When CsAu2Cl3 in Cmcm is calculated with PBE, the computed lowest direct bandgap is 1.851 eV.

We ran PBE on Nb3Mn8Al in P3m1 ((0001)-plane biaxial strain: -2%) and found that its lattice constant a is 4.669 angstrom, its c lattice constant is 8.015 angstrom, its D_calc is 8.177 g/cm^3, its mean distance to the closest neighbouring atom is 2.444 angstrom, its minimum first-shell coordination distance d_min of Al is 2.740 angstrom and its d_max from Al to its first coordination shell is 2.878 angstrom.

When B2 RuTi in Pm-3m is calculated with PET-OMAD-S (machine-learned potential), the K_0 is 206 GPa.

We ran MEAM (force field) on Co7Pd3 in P3m1 (remark: without LO-TO splitting) and found that its ω_max(Γ) is 323 cm-1.

When a sheet of Sn2SSe (uniaxial strain ε_yy = +1.6%, y in-plane and ⊥ shortest lattice vector) is calculated with PBE, the strain energy per atom is 0.187 meV per atom and the uniaxial stress (tension positive) is 0.299 N/m.

We ran r²SCAN on W5Mo in Cmmm and found that its lattice constant a is 3.169 angstrom, its b lattice parameter is 4.487 angstrom, its c lattice constant is 13.44 angstrom, its D_calc is 17.64 g/cm^3 and its mean distance to the closest neighbouring atom is 2.743 angstrom.

When a sheet of MnFeBr4 (+1% uniaxial strain in its plane, at right angles to a shortest lattice vector) is calculated with r²SCAN (remark: doubtful: the run may have ended in a false, metastable or unconverged electronic or spin state), the DOS at E_F is 0.923 states/eV per atom, the near-E_F spin polarization is -100 % and the largest local spin magnetic moment μ_spin is 4.463 μB.

When In4BAlAs5P in Cm is calculated with PET-OMat-S (machine-learned potential), the K_0 is 58 GPa.

We ran RPBE on δ-HfN (remark: without LO-TO splitting) and found that its ω_max(Γ) is 461 cm-1.

When AgNbO3 in Fd-3m is calculated with PBE, the m_e* is 0.43 m0.

When LiInTe2 in P3m1 (+2.25% biaxial strain in the (0001) plane) is calculated with PBEsol (remark: without LO-TO splitting), the ω_max(Γ) is 347 cm-1.

When Cd4SiS6 in Cc (under +1.5% shear between [010] and [001]) is calculated with PBE+D4, the computed band-gap energy is 1.56 eV. Experimentally, unstrained Cd4SiS6 (monoclinic, Cc) has a band gap of 2.75 eV.